Simulation summary

We ran rev-vdW-DF2 on an ordered monolayer of the thiol C7H8S (R-SH → RS* + ½ H2, R = benzyl) on unmodified copper (111) (5.21 molecules per nm², 2 per cell) (remark: not checked against measurements; without the metal adatoms that real thiolates bind) and found that its average reaction energy per adsorbate (uncoated surface and gas as reference, negative = favourable) is -1.26 eV and its ΔE_rxn per unit area (vs uncoated surface + gas, negative if exothermic) is -6.6 eV/nm². We ran BEEF-vdW on rev-vdW-DF2 geometries on an ordered monolayer of the thiol C6H6S (R-SH → RS* + H*, R = phenyl, H* on a surface anion) on clean α-Al2O3(0001) surface (5.11 molecules per nm², 2 per cell) (remark: not checked against measurements) and found that its average reaction energy per adsorbate (uncoated surface and gas as reference, negative = favourable) is -1.12 eV.